Q: What does r²SCAN give for WSi2 in I4/mmm (C11b structure, in uniaxial strain normal to (100), lateral lattice held) (remark: past the first instability in r2SCAN)?
A: The lowest normal-mode frequency of a small supercell at tensile strain ε = 18% (centre-of-mass translations omitted, negative for an unstable mode) is -2.35 THz.

Q: What does r²SCAN give for Ta in Im-3m (uniaxial deformation normal to the (110) planes, Poisson effect suppressed) (remark: past the first instability in r2SCAN)?
A: The lowest normal-mode frequency of a small supercell at tensile strain ε = 9% (centre-of-mass translations omitted, negative for an unstable mode) is -0.52 THz, the lowest normal-mode frequency of a small supercell at tensile strain ε = 12% (centre-of-mass translations omitted, negative for an unstable mode) is -1.01 THz, the lowest normal-mode frequency of a small supercell at tensile strain ε = 18% (centre-of-mass translations omitted, negative for an unstable mode) is -1.47 THz and the lowest normal-mode frequency of a small supercell at tensile strain ε = 27% (centre-of-mass translations omitted, negative for an unstable mode) is -1.65 THz.

Task: estimate the r²SCAN result for Ge in Fd-3m (compressive loading in the [100] direction, uniaxial stress state).
Answer: minimum phonon frequency over q-points commensurate with a small supercell at a compressive strain of 14% (excluding acoustic modes at Γ, imaginary given as negative) 1.99 THz

Q: What does r²SCAN give for Si3N4 in P63/m (β-Si3N4-type structure, in shear on (11-20) along [0001], other stresses relaxed)?
A: The frequency of the softest zone-centre optical mode under 26.2% shear strain (negative values denote imaginary modes) is 5.60 THz.

Task: estimate the r²SCAN result for W in Im-3m (in biaxial tension in (111), equal strains in the plane, free along its normal) (remark: past the first instability in r2SCAN).
Answer: minimum phonon frequency over q-points commensurate with a small supercell at a biaxial strain of 12% (excluding acoustic modes at Γ, imaginary given as negative) -0.58 THz, minimum phonon frequency over q-points commensurate with a small supercell at a biaxial strain of 14% (excluding acoustic modes at Γ, imaginary given as negative) -2.14 THz and minimum phonon frequency over q-points commensurate with a small supercell at a biaxial strain of 16% (excluding acoustic modes at Γ, imaginary given as negative) -2.75 THz

Q: What does r²SCAN give for Au in Fm-3m (tensile axis ∥ [110], all other σ_ij = 0)?
A: The lowest normal-mode frequency of a small supercell at tensile strain ε = 3.8% (centre-of-mass translations omitted, negative for an unstable mode) is 1.14 THz.

Task: estimate the r²SCAN result for SiC in P63mc (4H, relaxed (pure) shear in the (10-10)[0001] system).
Answer: minimum phonon frequency over q-points commensurate with a small supercell at a shear strain of 28% (excluding acoustic modes at Γ, imaginary given as negative) 3.43 THz

Task: estimate the PBEsol result for Ni in Fm-3m (in tension along [110], other stresses relaxed).
Answer: lowest normal-mode frequency of a small supercell at tensile strain ε = 7.5% (centre-of-mass translations omitted, negative for an unstable mode) 2.06 THz

Q: What does r²SCAN give for Ir in Fm-3m (under a constant hydrostatic tension of 2 GPa, in shear on (111) along [11-2], other stresses relaxed, stress and strain counted from the hydrostatic state)?
A: The minimum phonon frequency over q-points commensurate with a small supercell at a shear strain of 7% (excluding acoustic modes at Γ, imaginary given as negative) is 2.23 THz and the minimum phonon frequency over q-points commensurate with a small supercell at a shear strain of 10.5% (excluding acoustic modes at Γ, imaginary given as negative) is 0.81 THz.

Q: What does r²SCAN give for CoSi2 in Fm-3m (C1 (fluorite) structure, balanced biaxial tensile strain in (110), out-of-plane lattice spacing relaxed)?
A: The minimum phonon frequency over q-points commensurate with a small supercell at a biaxial strain of 4% (excluding acoustic modes at Γ, imaginary given as negative) is 0.90 THz.

Q: What does r²SCAN give for Al in Fm-3m ((110) biaxial tension, equal in-plane strains, zero out-of-plane normal stress) (remark: past the first instability in r2SCAN)?
A: The minimum phonon frequency over q-points commensurate with a small supercell at a biaxial strain of 14% (excluding acoustic modes at Γ, imaginary given as negative) is -1.64 THz.

Task: estimate the r²SCAN result for Ga2O3 in C2/m (β-Ga2O3 structure, b < c < a, β = 104°, uniaxial tensile stress along [001]).
Answer: lowest normal-mode frequency of a small supercell at tensile strain ε = 7.5% (centre-of-mass translations omitted, negative for an unstable mode) 3.17 THz

Task: estimate the r²SCAN result for RuAl in Pm-3m (shear plane (112), shear direction [-1-11], remaining stresses zero) (remark: past the first instability in r2SCAN).
Answer: minimum phonon frequency over q-points commensurate with a small supercell at a shear strain of 24.5% (excluding acoustic modes at Γ, imaginary given as negative) -2.39 THz

Q: What does r²SCAN give for Ag in Fm-3m (shear plane (111), shear direction [11-2], remaining stresses zero)?
A: The minimum phonon frequency over q-points commensurate with a small supercell at a shear strain of 12.2% (excluding acoustic modes at Γ, imaginary given as negative) is 1.13 THz.

Q: What does r²SCAN give for Al2O3 in R-3c (corundum-type structure, in biaxial tension in (0001), equal strains in the plane, free along its normal) (remark: past the first instability in r2SCAN)?
A: The minimum phonon frequency over q-points commensurate with a small supercell at a biaxial strain of 16% (excluding acoustic modes at Γ, imaginary given as negative) is 0.75 THz.

Task: estimate the r²SCAN result for Cu in Fm-3m (uniaxial tension along [100] superimposed on a constant hydrostatic tensile stress of 2 GPa, other stress components relaxed, stress and strain relative to the hydrostatic state).
Answer: lowest normal-mode frequency of a small supercell at tensile strain ε = 10% (centre-of-mass translations omitted, negative for an unstable mode) 2.13 THz

Q: What does r²SCAN give for InP in F-43m (compressive loading in the [110] direction, uniaxial stress state) (remark: past the first instability in r2SCAN)?
A: The minimum phonon frequency over q-points commensurate with a small supercell at a compressive strain of 14% (excluding acoustic modes at Γ, imaginary given as negative) is 1.12 THz, the minimum phonon frequency over q-points commensurate with a small supercell at a compressive strain of 16% (excluding acoustic modes at Γ, imaginary given as negative) is 0.69 THz and the minimum phonon frequency over q-points commensurate with a small supercell at a compressive strain of 18% (excluding acoustic modes at Γ, imaginary given as negative) is -1.07 THz.

Q: What does r²SCAN give for NiAl in Pm-3m (uniaxial deformation normal to the (100) planes, Poisson effect suppressed) (remark: run without spin, though a magnetic state lies lower at the highest stress)?
A: The lowest normal-mode frequency of a small supercell at tensile strain ε = 18% (centre-of-mass translations omitted, negative for an unstable mode) is 0.89 THz.

Q: What does r²SCAN give for HfO2 in P21/c (baddeleyite form with β = 100° and a < b < c, stretched by the same strain in all directions in the (001) plane, thickness unconstrained)?
A: The minimum phonon frequency over q-points commensurate with a small supercell at a biaxial strain of 5.5% (excluding acoustic modes at Γ, imaginary given as negative) is 2.45 THz.

Task: estimate the r²SCAN result for LiNbO3 in R3c (LiNbO3-type structure, in hydrostatic tension) (remark: past the first instability in r2SCAN).
Answer: lowest phonon frequency on a small supercell's q-grid at mean linear strain ε = 4.5% (zone-centre acoustic modes omitted, negative for an unstable mode) 2.40 THz

Q: What does r²SCAN give for PtAl2 in Fm-3m (C1 (fluorite) structure, fully relaxed tensile deformation in the [111] direction) (remark: past the first instability in r2SCAN)?
A: The lowest normal-mode frequency of a small supercell at tensile strain ε = 17.5% (centre-of-mass translations omitted, negative for an unstable mode) is -0.71 THz and the lowest normal-mode frequency of a small supercell at tensile strain ε = 27.5% (centre-of-mass translations omitted, negative for an unstable mode) is -3.24 THz.

Task: estimate the r²SCAN result for GaAs in F-43m ((111)[11-2] shear test under a steady hydrostatic tensile preload of 2 GPa, otherwise free to deform, stress and strain zeroed after preloading).
Answer: minimum phonon frequency over q-points commensurate with a small supercell at a shear strain of 31.5% (excluding acoustic modes at Γ, imaginary given as negative) 1.76 THz

Q: What does r²SCAN give for TiSi2 in Fddd (C54 structure, axes b < a < c, in compression along [010], other stresses relaxed) (remark: past the first instability in r2SCAN)?
A: The minimum phonon frequency over q-points commensurate with a small supercell at a compressive strain of 14% (excluding acoustic modes at Γ, imaginary given as negative) is -2.49 THz.

Task: estimate the r²SCAN result for Ru in P63/mmc (in tension along [10-11], other stresses relaxed).
Answer: lowest normal-mode frequency of a small supercell at tensile strain ε = 8.8% (centre-of-mass translations omitted, negative for an unstable mode) 2.05 THz